Computed values

Crystal & Symmetry & System & Method & Mean distance to the nearest neighbour [Å] & Mean distance from the Sn site to its 4 nearest neighbours [Å] \\
\hline
Bi₅SnBa₂ & I4mm, tetragonal & using the Ba₂AlBi₅ cell parameters & GGA-PBEsol & 3.300 & 3.181 \\